{"compound": "GaPtMo6", "space_group": "Pm-3", "system": "neutral vacancy on the platinum sublattice, 32-atom supercell, elemental reference states", "method": "r2SCAN", "defect formation energy [eV]": 4.23}
{"compound": "Nb4AlC3", "space_group": "P63/mmc", "system": "O substituting for C (site 1 of 2), 16.7% O", "method": "vdW-DF-cx", "density of states within about 0.4 eV of the Fermi level [states/eV per atom]": 0.393}